DFT results

| compound | space group | method | result |
|---|---|---|---|
| hexagonal B2 Ce1 Co3 | P6/mmm | r²SCAN | NN Co–B separation 2.07 Å; closest Ce–Ce contact distance 2.90 Å |
| monoclinic Ba3 La2 P6 U1 | C2/m | r²SCAN+rVV10 | density of states effective mass for electrons 8.1 m₀; effective density of states at the conduction band edge at 300 K 5.8e+20 per cm³; CB1–CB2 separation 0.01 eV; hole mass 1.5 m₀; hole DOS mass mdh 2.8 m₀; effective density of states at the valence band edge at 300 K 1.2e+20 per cm³ |
| triclinic Am1 La3 Li2 O12 Sb2 | P1 | r²SCAN | per-atom electron population of the occupied Am(5f) states 6.2; barycentre of the filled part of the Am 5f band referenced to the valence band edge Ev -0.53 eV; per-atom electron population of the occupied Sb(5s) states 0.7; barycentre of the filled part of the Sb 5s band referenced to the valence band edge Ev -8.77 eV; per-atom electron population of the occupied Sb(5p) states 1.0; barycentre of the filled part of the Sb 5p band referenced to the valence band edge Ev -5.64 eV |
| tetragonal As2 Si1 V4 | I4/mcm | r²SCAN | mean net atomic charge of V from Bader analysis 0.88 e; mean net atomic charge of Si from Bader analysis -1.19 e; mean net atomic charge of As from Bader analysis -1.18 e |
| C4H10CaN2O10 | C2/c | r²SCAN+rVV10 | E_hull 467 meV per atom; cohesive energy (E_coh) 4.28 eV per atom; mass per unit volume 1.95 g/cm3 |
| La3Rh4Ge4 | I-43m | r²SCAN | ε2^inter(3 eV) 14; ε2^inter(5 eV) 8.1 |
| monoclinic C6 Ta5 V1 | C2/m | r²SCAN | single-crystal elastic constant C11 606 GPa; single-crystal elastic constant C12 163 GPa; single-crystal elastic constant C13 188 GPa; single-crystal elastic constant C22 595 GPa; single-crystal elastic constant C23 184 GPa; single-crystal elastic constant C33 573 GPa |
| cubic Al1 Ca12 Cu6 | Im-3 | r²SCAN | plasma frequency 2.32 eV; root-mean-square Fermi velocity 2.88 ×10⁵ m/s; ρ0 × λ 28.3 ×10⁻¹⁶ Ω m² |
| PaPu2ZrN4 | P2/m | r²SCAN | NN Zr–N separation 2.27 Å; NN Pa–N separation 2.36 Å; NN Pu–N separation 2.50 Å |
| trigonal Cu4 Ga1 Pd7 | P-3m1 | r²SCAN | density of states at the Fermi level 0.37 per eV per atom |
| CsMn(SeO4)2 | C2/m | r²SCAN shifted to the HSE06 gap | refractive index (589 nm, nearly ⊥ bc plane) 1.71; refractive index n along [010] at λ = 589 nm 1.77; principal refractive index at 589 nm (axis inclined 10° to c) 1.77 |
| Ce2Ir2Pb | P4/mbm | r²SCAN | per-atom electron population of the occupied Ce(5d) states 2.4; occupied Ce 5d band center relative to the Fermi level -2.86 eV; per-atom electron population of the occupied Ce(4f) states 1.1; occupied Ce 4f band center relative to the Fermi level -1.15 eV; per-atom electron population of the occupied Ir(5d) states 7.9; occupied Ir 5d band center relative to the Fermi level -2.58 eV |